crystal & case & functional & remark & reaction enthalpy ΔH at T = 298 K [eV] \\
\hline
reaction RhCp(CO)2(g) + 23/12 O2(g) → Rh(s) + 2/3 CpH(g) + 5/3 CO2(g) + 2 CO(g) + 1/2 H2O(g) & - & ωB97M(2) with measured sublimation enthalpies & the same calculation in ωB97M-V missed its lab check & -7.35 \\
reaction Mo(N(CH3)2)4(g) + 2 chd(g) → Mo(s) + 2 cyclo[CH2CH2CH2CH2CHCH](g) + 4 CH3NCH2(g) & chd: 1,3-cyclohexadiene & ωB97M-V with measured sublimation enthalpies & this method missed its lab check & -0.60 \\
reaction Ru(Me-amd)2(CO)2(g) + 2 H2O(g) → Ru(s) + 2 CH3NC(CH3)NCH2(g) + 2 CO2(g) + 3 H2(g) & Me-amd: N,N'-dimethylacetamidinate & ωB97M(2) with measured sublimation enthalpies & the same calculation in ωB97M-V missed its lab check & 3.03 \\
reaction Ir(C2H4)2Cp(g) + 5/2 HCHO(g) → Ir(s) + 9/2 C2H4(g) + 5/2 CO(g) & - & ωB97M-V with measured sublimation enthalpies & this method missed its lab check & 0.06 \\